Simulation summary

NbB$_{2}$ (P6/mmm), La diffusion via vacancies, substitutional on the Nb site, paired with V_Nb
functional: PBEsol on r2SCAN geometries
remark: the same calculation in r2SCAN missed its lab check
diffusion activation energy at constant vacancy concentration: 6.00 eV

gas-phase reaction between SiH$_{2}$Cl$_{2}$ and SiHCl yielding the insertion product SiH$_{2}$ClSiHCl$_{2}$
functional: PBE0-D3(BJ)//ωB97X-D3(BJ)
heat of reaction ΔH at 298 K: -200.0 kJ mol⁻¹

4H-SiC, Si-Si pair (Si$_{\mathrm{C}}$–Si$_{\mathrm{C}}$), 4H polytype, charge +1, spin 1/2, on the hexagonal site of C and the hexagonal site of C, about Cs symmetry, nucleus: Si with 4 Si at 2.17 to 2.22 Å, part of the defect and with the most spin, mean of 2 alike
functional: HSE
remark: the isotropic part lacks core polarization
smallest-magnitude principal value of the ²⁹Si hyperfine tensor: -0.69 MHz
²⁹Si principal hyperfine coupling constant (intermediate in magnitude): 0.92 MHz
largest-magnitude principal component of A(²⁹Si): -82.1 MHz

the aqueous oxidation of the Si-H bond of SiH(SiH3)2-H (a cluster model of silicon) by HO2⁻, 4 further explicit waters, etchant at 1 mol/L, multistep oxidation
functional: ωB97M-V/SMD//B3LYP-D4
remark: this method missed its lab check
ΔE$_{elec}$ of the reactant complex vs. separated reactants: -23.1 kJ mol⁻¹
E$_{el}$(TS1, Si-O formation) − E$_{el}$(separated reactants): -21.1 kJ mol⁻¹
electronic energy of the intermediate (IM, adduct) relative to the separated-reactant asymptote: -32.6 kJ mol⁻¹
electronic energy of the second transition state relative to the separated reactants, H-O forms, Si-H breaks and O-O breaks: 35.0 kJ mol⁻¹
E$_{el}$(product complex) − E$_{el}$(separated reactants): -464.6 kJ mol⁻¹

Ta (Im$\bar{3}$m), B$_{\mathrm{i}}$ diffusion
functional: RPBE + harmonic transition-state theory on rescaled r2SCAN geometries and vibrations
remark: the same calculation in r2SCAN missed its lab check on diffusivities
log10 diffusivity (m²/s, T = 100 °C): -19.9
log10 diffusivity (m²/s, T = 400 °C): -14.0
log10 diffusivity (m²/s, T = 800 °C): -11.2
activation energy for diffusion from the Arrhenius slope at 400 °C: 0.99 eV
log₁₀[D₀/(m² s⁻¹)] at 400 °C: -6.5

luzonite Ga$_{0.75}$Al$_{0.25}$As (P$\bar{4}$3m), Sr substitutional on Al, ordered alloy
functional: HSE
remark: a lower state may be missing; not checked against measurements
lowest thermodynamically stable charge state: -1 e

Si(CH$_{3}$)$_{3}$–H molecule in an aqueous medium, reactant state, dash marks the bond to be attacked
functional: B3LYP-D4/C-PCM
internuclear distance of the scissile Si–H bond to the leaving group: 1.496 Å

beta-Si$_{3}$N$_{4}$, Ti-P pair (Ti$_{\mathrm{Si}}$–P$_{\mathrm{Si}}$), charge 0, spin 1/2, about C1 symmetry, nucleus: P with 4 N at 1.58 to 1.67 Å, part of the defect, 3.01 Å from the atom with the most spin
functional: DD-PBE0 on HSE06 geometries
Voronoi atomic spin population ρ: 0.010 electrons

Nb2N (P-31m), Be on Nb's site
functional: RPBE on r2SCAN geometries
remark: not checked against measurements
Be impurity formation energy, referenced to bulk Be and bulk Nb: 2.19 eV

TS2 (Al–N bond cleavage, AlN model cluster Al(OH)F(H$_{2}$O)-NHAl(OH)$_{2}$(H$_{2}$O), aqueous F⁻ etchant), 3 further explicit waters, etchant at 1 mol/L, a path on which the metal first binds the new group; at this point: Al-N breaks
functional: ωB97M-V/SMD//B3LYP-D4
Wiberg bond index (WBI) for the Al-N bond to the departing group: 0.12
IAO charge on the central Al atom: 1.56 e
IAO partial charge of the leaving nitrogen atom: -1.08 e

CH$_{3}$CH$_{2}$OH* → CH$_{3}$CHOH* + H* on Ru(0001) precovered with 1.3 dmbd nm⁻², 1.59 nm² cell, dmbd: 2,3-dimethylbutadiene
functional: rev-vdW-DF2
C–H distance in the transition state, breaking bond: 1.50 Å
modulus of the imaginary harmonic frequency of the transition structure on a rigid slab: 921 1/cm
q$_{Bader}$(ads) at the TS: -0.17 e
ΔZPE‡ (forward): -0.16 eV

amorphous In-Ga oxide (In:Ga = 2:1), Ga atom (bonded to 5 O; 3.76 Å from the defect) at an O vacancy (charge 0; the missing O was bonded to 2 In and 2 Ga; nearest metals In at 1.8 Å, Ga at 1.8 Å, In at 2.1 Å, Ga at 2.3 Å and Ga at 3.7 Å)
functional: r²SCAN
remark: such values missed their lab check; a learned potential made the glass; the sign means little, as η is near 1
C_Q(⁷¹Ga): 10.8 MHz
asymmetry η$_{Q}$ of the quadrupole coupling tensor: 0.93

Ir (Fm$\bar{3}$m), cleavage along a (111) plane decorated with F interstitials, 3.91 F atoms/nm² (1 per 4 primitive surface cells), charge-neutral supercell, cleaved between atomic layers 2.22 Å apart
functional: r²SCAN
remark: r2SCAN probably overstates the clean faces' magnetism
largest local moment μ$_{max}$ for a cleavage gap opened by 2.2 Å without relaxation: 0.57 μB
maximum local magnetic moment at large rigid separation: 0.63 μB

aqueous cleavage of the Si-Sb bond of Si(OH)3-SbH2 (a cluster model of antimony-doped silicon) by water, pure water, 3 explicit water molecules added, via the associative pathway
functional: ωB97M-V/SMD//B3LYP-D4
remark: this method missed its lab check
ΔE$_{elec}$ of the reactant complex vs. separated reactants: -40.4 kJ mol⁻¹
E$_{el}$(TS1, Si-O formation) − E$_{el}$(separated reactants): 0.2 kJ mol⁻¹
ΔE$_{el}$ (separated reactants → INT1 adduct): -1.0 kJ mol⁻¹
ΔE(TS2, Si–Sb cleavage + H transfer) vs. separated reactants: 11.2 kJ mol⁻¹
ΔE$_{elec}$ of INT2 (bond broken, new group on the center) vs. separated reactants: -22.0 kJ mol⁻¹
relative electronic energy of TS3 (H transfer, separated reactants set to zero): -10.2 kJ mol⁻¹

a-InGaZnO$_{4}$ surface at a coverage of 6.9 OH/nm², band of the bend of OH bonded to Ga and In (mixed with the bend of OH bonded to two Zn; the lower in wavenumber of 2 such; one mode per cell) at the reacting site before the step O-SiH3* + H2O → O-SiH2(OH)* + H2 (earlier: SiH3(NiPr2) binds at O-H and loses NiPr2 as HNiPr2), slab model with a cell area of 1.2 nm²
functional: r2SCAN+rVV10
remark: not checked against measurements; one small patch, and a learned potential made the glass
per-cell infrared absorption intensity for light polarized normal to the surface: 3.8 km/mol

single Mg atom adsorbed at an A-type, square-microfaceted step of Ti(0001)
functional: r2SCAN+rVV10
remark: this method missed its lab check on metal adatoms
E$_{ads}$(step foot) relative to the gas-phase atom (negative = exothermic): -2.400 eV